Computed values

Formula	Symmetry	Theory	Density [g/cm³]	Mean distance to the nearest neighbour [Å]	Lattice constant a [Å]	Lattice constant b [Å]	Mean distance from Cu to its 4 nearest neighbours [Å]	Mean distance from Li to its 4 nearest neighbours [Å]
Li₂CuAgO₄ (lithium copper silver oxide)	Pmm2	DFT (r2SCAN)	4.594	1.880	3.055	5.134	1.828	1.990